tantalum vanadium nitride (Ta2V2N3) (Fmmm) by r²SCAN (remark: doubtful) -> energy of mixing from V4N3 and Ta4N3 in the I4/mmm structure 17.44 meV/atom